[DFT-LDA] InSbSeTe2, sheet (remark: doubtful): ionisation energy = 5.56 eV
[DFT (PBE)] CsSnICl2 (P4/mmm, tetragonal): ΔHf = -1.34 eV/atom
[DFT (PBE)] Cd2Mg2SeTe3 (Pmm2): conduction-band effective mass = 0.12 mₑ
[DFT (PBE)] Cd3ZnS2TeSe (Pm), 2 + 2 superlattice: density ρ = 5.037 g/cm³, average nearest-neighbour interatomic distance = 2.548 Å, lattice parameter a = 7.047 Å, lattice constant b = 4.259 Å, unit-cell parameter c = 14.79 Å, conventional unit cell angle β = 90.00 degrees
[DFT (PBE)] Mn6AgZnN2 (P4/mmm, tetragonal): net magnetization = 1.05 μ_B/atom
[DFT (PBE)] Ti4CoNiCu2 (P4mm), 1 + 1 superlattice: calculated band gap = 0.00 eV
[DFT (PBEsol)] WTe2 (tungsten ditelluride), two-dimensional (2D) nanosheet, two layers, parallel, Te over W: calculated Eg (direct) = 1.054 eV
[DFT-LDA] AlGaP2O8 (C2, monoclinic), 2 + 2 superlattice: cell volume per atom = 13.7 Å³/atom
[DFT (r2SCAN)] LiCuTa2O6 (R32, rhombohedral), 1 + 1 superlattice: cell volume per atom = 10.8 Å³/atom
[optB86b-vdW] InTe (indium monotelluride), two-dimensional (2D) nanosheet: calculated band gap = 1.61 eV
[HSE03] SnSSe, two-dimensional (2D) nanosheet, two layers, parallel, S over Se (remark: doubtful): ionisation energy = 6.09 eV
[DFT (PBEsol)] Gd2LaYO6 (P3m1, trigonal), 1 + 1 superlattice: density ρ = 7.447 g/cm³, average nearest-neighbour interatomic distance = 2.318 Å, lattice parameter a = 3.743 Å, unit-cell parameter c = 11.73 Å, average distance d_avg from La to the 7 nearest atoms = 2.465 Å, average distance d_avg from Y to the 7 nearest atoms = 2.378 Å